Computed values

r2SCAN+rVV10 run on HBr adsorbed on bare amorphous InGaZnO4, coverage 0.86 per nm², reacted: split into Br (on Zn) and H (on O), 1 Br-H bond opened (remark: one small patch, and a learned potential made the glass) finished: d_min(Br_ads-Zn_surf) = 2.44 Å, d_min(H_ads-O_surf) = 0.98 Å